{"compound": "Ca₂Sc₃Se₆", "space_group": "C2/m", "method": "r2SCAN meta-GGA", "mean distance from the Se site to its 5 nearest neighbours [Å]": 2.805}